AuSe in C2/m; PET-OMat (a learned potential that was trained on PBE), at its own relaxed structure and not DFT's; ΔHf: -0.13 eV per atom [experiment: formation enthalpy = -3.9 kJ/mol, or -0.02 eV/atom (β, 298 K)]
BiS2Tl in R-3m, rhombohedral; GGA-PBEsol; ΔHf: -0.42 eV per atom